Simulation summary

KS₂Sm (No. 166); a model fitted to full electron-phonon transport (PBEsol, on bands fitted to HSE06's) (remark: not converged); best power factor with electrons, as a mean over directions, by a model fitted to full matrix elements: 6.0 μW/(cm K²)
CaBi2O6 (P-31m); a model fitted to full electron-phonon transport (PBEsol, on bands fitted to HSE06's); best power factor with electrons, as a mean over directions, by a model fitted to full matrix elements: 3.1 μW/(cm K²)